Calculated properties

According to r2SCAN with semicore states, an O atom (bonded to 2 In and 1 Ga at 1.81 to 2.18 Å) in amorphous indium gallium oxide with an atomic In:Ga ratio of 2:1 (defect-free, quenched sample 3) (remark: such values missed their lab check; a learned potential made the glass) has a NQCC C_Q for ¹⁷O of 5.29 MHz.
At the LAK on r2SCAN geometries level, an O atom (bonded to 3 In and 1 Zn; 3.19 Å from the defect) at an O vacancy (charge +2; the missing O was bonded to 2 In and 2 Zn; nearest metals Zn at 2.0 Å, In at 2.2 Å, Zn at 2.3 Å, In at 2.4 Å and In at 3.6 Å) in amorphous indium zinc oxide with an atomic In:Zn ratio of 2:1 (remark: such values missed their lab check; a learned potential made the glass; includes a lasting rearrangement of the glass) shows a NQCC C_Q for ¹⁷O of 3.28 MHz.
According to r²SCAN, an O atom (bonded to 3 Ga; 1.73 Å from the defect) at interstitial H (charge +1; as a hydroxyl; nearest metals Ga at 2.3 Å, In at 2.4 Å, Ga at 2.5 Å, In at 2.7 Å and Ga at 2.8 Å) in amorphous indium gallium oxide with an atomic In:Ga ratio of 1:5 (remark: such values missed their lab check; a learned potential made the glass) has a NQCC C_Q for ¹⁷O of 5.55 MHz and an electric field gradient asymmetry parameter of 0.20.
At the r²SCAN level, an O atom (bonded to 1 In and 2 Zn; 3.88 Å from the defect) at interstitial H (charge -1; as a hydroxyl; nearest metals Zn at 2.6 Å, Zn at 2.6 Å, In at 2.6 Å, In at 2.6 Å and Ga at 2.7 Å) in amorphous In-Ga-Zn-O (In:Ga:Zn = 5:1:3) (remark: such values missed their lab check; a learned potential made the glass; metals trap two of the electrons, and in HSE06 such forms are almost never as stable as charge +1; includes a lasting rearrangement of the glass) shows a NQCC C_Q for ¹⁷O of 4.48 MHz and an electric field gradient asymmetry parameter of 0.47.
At the LAK on r2SCAN geometries level, an O atom (bonded to 1 Ga and 2 Zn; 3.39 Å from the defect) at an O vacancy holding one H (charge -1; as H on metal; the missing O was bonded to 2 Ga and 1 Zn; nearest metals Ga at 1.4 Å, Ga at 1.6 Å, Zn at 1.7 Å, Zn at 3.2 Å and Zn at 3.3 Å) in amorphous Ga-Zn oxide (Ga:Zn = 1:5) (remark: such values missed their lab check; a learned potential made the glass; it may ionize in a larger cell; metals trap two of the electrons, and in HSE06 such forms are almost never as stable as charge +1) shows a NQCC C_Q for ¹⁷O of 3.31 MHz.
According to LAK on r2SCAN geometries, an O atom (bonded to 3 In and 1 Ga; to 3 In without the defect; 3.51 Å from the defect) at an O vacancy (charge 0; the missing O was bonded to 1 In, 1 Ga and 2 Zn; nearest metals Ga at 1.7 Å, Zn at 2.0 Å, In at 2.4 Å, Zn at 2.5 Å and Ga at 3.2 Å) in amorphous In-Ga-Zn-O (In:Ga:Zn = 3:2:1) (remark: such values missed their lab check; a learned potential made the glass) has a NQCC C_Q for ¹⁷O of -1.93 MHz.
At the HSE06 on r2SCAN geometries level, an O atom (bonded to 3 Ga; 2.83 Å from the defect) at an O vacancy with one H 2.9 Å away (charge -1; as H on metal; the missing O was bonded to 3 Ga; the metals nearest to the vacant site are Ga at 1.3 Å, Ga at 1.6 Å, Ga at 2.6 Å, Ga at 3.5 Å and Ga at 3.5 Å) in amorphous Ga2O3 (remark: such values missed their lab check; a learned potential made the glass; metals trap two of the electrons) shows a NQCC C_Q for ¹⁷O of 5.55 MHz.
At the r²SCAN level, an O atom (bonded to 2 Ga; to 2 Ga and 1 Zn without the defect; 1.56 Å from the defect) at interstitial H (charge +1; as a hydroxyl; nearest metals Ga at 2.3 Å, Ga at 2.4 Å, Zn at 2.5 Å, Zn at 2.6 Å and Ga at 3.1 Å) in amorphous In-Ga-Zn-O (In:Ga:Zn = 1:4:1) (remark: such values missed their lab check; a learned potential made the glass) shows a NQCC C_Q for ¹⁷O of -4.44 MHz and an electric field gradient asymmetry parameter of 0.86.
At the LAK on r2SCAN geometries level, an O atom (bonded to 3 Ga at 1.87 to 1.91 Å) in amorphous gallium zinc oxide with an atomic Ga:Zn ratio of 5:1 (defect-free, quenched sample 7) (remark: such values missed their lab check; a learned potential made the glass) shows a NQCC C_Q for ¹⁷O of 5.59 MHz.
According to r2SCAN with semicore states, an O atom (bonded to 1 Ga and 3 Zn at 1.88 to 2.13 Å) in amorphous gallium zinc oxide with an atomic Ga:Zn ratio of 1:1 (defect-free, quenched sample 3) (remark: such values missed their lab check; a learned potential made the glass) has a NQCC C_Q for ¹⁷O of -1.70 MHz.
At the LAK on r2SCAN geometries level, an O atom (bonded to 2 Ga and 1 Zn at 1.85 to 2.02 Å) in amorphous gallium zinc oxide with an atomic Ga:Zn ratio of 2:1 (defect-free, quenched sample 6) (remark: such values missed their lab check; a learned potential made the glass) shows a NQCC C_Q for ¹⁷O of 4.91 MHz.
At the r2SCAN with semicore states level, an O atom (bonded to 2 In and 1 Ga at 1.91 to 2.12 Å) (the lower in coupling of 2 such) in amorphous indium gallium oxide with an atomic In:Ga ratio of 1:1 (defect-free, quenched sample 8) (remark: such values missed their lab check; a learned potential made the glass) shows a NQCC C_Q for ¹⁷O of 3.80 MHz.
At the HSE06 on r2SCAN geometries level, an O atom (bonded to 3 Ga; 3.34 Å from the defect) at interstitial H (charge -1; as a hydroxyl; nearest metals Ga at 2.5 Å, Ga at 2.6 Å, In at 2.9 Å, In at 3.1 Å and Ga at 3.3 Å) in amorphous indium gallium oxide with an atomic In:Ga ratio of 1:2 (remark: such values missed their lab check; a learned potential made the glass; it may ionize in a larger cell; metals trap two of the electrons, and in HSE06 such forms are almost never as stable as charge +1) shows a NQCC C_Q for ¹⁷O of 4.81 MHz.
At the LAK on r2SCAN geometries level, an O atom (of a hydroxyl; neighbours Ga at 1.89 Å (which has 5 O), Ga at 2.05 Å (5 O); H at 1.001 Å; 1.0 Å from the defect) at interstitial H (charge +1; as a hydroxyl; nearest metals Ga at 2.4 Å, Ga at 2.4 Å, Zn at 2.6 Å, Zn at 2.7 Å and In at 2.8 Å) in amorphous In-Ga-Zn-O (In:Ga:Zn = 1:2:1) (remark: such values missed their lab check; a learned potential made the glass) shows a NQCC C_Q for ¹⁷O of 4.86 MHz and an electric field gradient asymmetry parameter of 0.89.
According to LAK on r2SCAN geometries, an O atom (bonded to 1 In and 2 Ga; 3.70 Å from the defect) at an O vacancy (charge +2; the missing O was bonded to 2 In and 1 Ga; nearest metals Ga at 2.1 Å, In at 2.3 Å, In at 3.2 Å, In at 3.2 Å and Zn at 4.0 Å) in reduced-density amorphous InGaZnO4 (ρ = 4.75 g cm⁻³) (remark: such values missed their lab check; a learned potential made the glass; includes a lasting rearrangement of the glass) has a NQCC C_Q for ¹⁷O of 3.00 MHz.
At the HSE06 on r2SCAN geometries level, an O atom (bonded to 2 In and 2 Zn; 3.09 Å from the defect) at an O vacancy (charge +2; the missing O was bonded to 4 Zn; nearest metals Zn at 2.5 Å, Zn at 2.6 Å, Zn at 2.6 Å, Zn at 2.9 Å and Zn at 3.0 Å) in amorphous In-Ga-Zn-O (In:Ga:Zn = 5:1:6) (remark: such values missed their lab check; a learned potential made the glass) shows a NQCC C_Q for ¹⁷O of 4.69 MHz.
According to r2SCAN with semicore states, an O atom (bonded to 1 In and 2 Zn at 1.92 to 2.08 Å) in amorphous indium zinc oxide with an atomic In:Zn ratio of 5:1 (defect-free, quenched sample 7) (remark: such values missed their lab check; a learned potential made the glass; the sign means little, as η is near 1) has a NQCC C_Q for ¹⁷O of 4.22 MHz.
At the HSE06 on r2SCAN geometries level, an O atom (bonded to 1 Ga and 3 Zn; 1.97 Å from the defect) at an O vacancy (charge +2; the missing O was bonded to 1 Ga and 3 Zn; nearest metals Ga at 2.1 Å, Zn at 2.3 Å, Zn at 2.4 Å, Zn at 2.5 Å and Zn at 3.2 Å) in amorphous gallium zinc oxide with an atomic Ga:Zn ratio of 1:2 (remark: such values missed their lab check; a learned potential made the glass) shows a NQCC C_Q for ¹⁷O of -4.20 MHz.
According to LAK on r2SCAN geometries, an O atom (bonded to 2 In and 1 Ga at 1.87 to 2.21 Å) in amorphous In-Ga-Zn-O (In:Ga:Zn = 2:1:3) (defect-free, quenched sample 6) (remark: such values missed their lab check; a learned potential made the glass) has a NQCC C_Q for ¹⁷O of 4.68 MHz.
At the HSE06 on r2SCAN geometries level, an O atom (bonded to 4 Zn; 3.17 Å from the defect) at interstitial H (charge -1; as H on metal; nearest metals Zn at 1.7 Å, Zn at 1.8 Å, Zn at 2.4 Å, Zn at 3.0 Å and Zn at 3.3 Å) in amorphous indium zinc oxide with an atomic In:Zn ratio of 1:3 (remark: such values missed their lab check; a learned potential made the glass; it may ionize in a larger cell; usually not the lowest form at this charge; the sign means little, as η is near 1) shows a NQCC C_Q for ¹⁷O of -2.25 MHz.
At the r²SCAN level, an O atom (bonded to 1 In, 1 Ga and 1 Zn; 3.25 Å from the defect) at an O vacancy with one H 2.6 Å away (charge -1; as H on metal; the missing O was bonded to 3 In; the metals nearest to the vacant site are In at 1.5 Å, In at 2.0 Å, In at 2.3 Å, Ga at 3.1 Å and Zn at 3.2 Å) in amorphous In-Ga-Zn-O (In:Ga:Zn = 2:3:1) (remark: such values missed their lab check; a learned potential made the glass; metals trap two of the electrons, and in HSE06 such forms are almost never as stable as charge +1) shows a NQCC C_Q for ¹⁷O of 5.64 MHz and an electric field gradient asymmetry parameter of 0.54.
According to r²SCAN, an O atom (bonded to 2 In, 1 Ga and 1 Zn; 2.83 Å from the defect) at an O vacancy holding two H (charge 0; as two H on metals; the missing O was bonded to 4 In; nearest metals In at 2.1 Å, In at 2.2 Å, In at 2.5 Å, In at 2.5 Å and Ga at 3.6 Å) in amorphous In-Ga-Zn-O (In:Ga:Zn = 3:1:2) (remark: such values missed their lab check; a learned potential made the glass) has a NQCC C_Q for ¹⁷O of -2.37 MHz and an electric field gradient asymmetry parameter of 0.26.
At the HSE06 on r2SCAN geometries level, an O atom (bonded to 1 In, 1 Ga and 1 Zn; 3.60 Å from the defect) at interstitial H (charge +1; as a hydroxyl; nearest metals Zn at 2.4 Å, Ga at 2.5 Å, In at 2.6 Å, In at 2.8 Å and In at 2.9 Å) in amorphous In-Ga-Zn-O (In:Ga:Zn = 4:1:1) (remark: such values missed their lab check; a learned potential made the glass) shows a NQCC C_Q for ¹⁷O of 6.12 MHz.
At the LAK on r2SCAN geometries level, an O atom (bonded to 4 In; 3.11 Å from the defect) at interstitial H (charge -1; as a hydroxyl; nearest metals Ga at 2.4 Å, In at 2.5 Å, In at 2.6 Å, Ga at 2.9 Å and In at 3.1 Å) in amorphous In-Ga-Zn-O (In:Ga:Zn = 3:1:1) (remark: such values missed their lab check; a learned potential made the glass; it may ionize in a larger cell; metals trap two of the electrons, and in HSE06 such forms are almost never as stable as charge +1; includes a lasting rearrangement of the glass; the sign means little, as η is near 1) shows a NQCC C_Q for ¹⁷O of -2.27 MHz.
According to LAK on r2SCAN geometries, an O atom (bonded to 3 In; 3.15 Å from the defect) at an O vacancy (charge +2; the missing O was bonded to 4 In; nearest metals In at 2.2 Å, In at 2.4 Å, In at 2.7 Å, In at 2.8 Å and In at 3.5 Å) in amorphous In-Ga-Zn oxide (In:Ga:Zn = 10:1:1) (remark: such values missed their lab check; a learned potential made the glass) has a NQCC C_Q for ¹⁷O of 4.51 MHz.
At the r²SCAN level, an O atom (bonded to 1 In, 1 Ga and 2 Zn; 2.79 Å from the defect) at an O vacancy holding one H (charge -1; as H on metal; the missing O was bonded to 2 Ga and 1 Zn; nearest metals Ga at 1.6 Å, Zn at 1.7 Å, Ga at 1.9 Å, Ga at 2.9 Å and Zn at 3.4 Å) in amorphous In-Ga-Zn-O (In:Ga:Zn = 1:3:2) (remark: such values missed their lab check; a learned potential made the glass; it may ionize in a larger cell; metals trap two of the electrons, and in HSE06 such forms are almost never as stable as charge +1; the sign means little, as η is near 1) shows a NQCC C_Q for ¹⁷O of 2.04 MHz and an electric field gradient asymmetry parameter of 0.90.
At the r2SCAN with semicore states level, an O atom (bonded to 2 In and 1 Zn at 1.98 to 2.06 Å) in amorphous indium zinc oxide with an atomic In:Zn ratio of 1:1 (defect-free, quenched sample 7) (remark: such values missed their lab check; a learned potential made the glass) shows a NQCC C_Q for ¹⁷O of 5.40 MHz.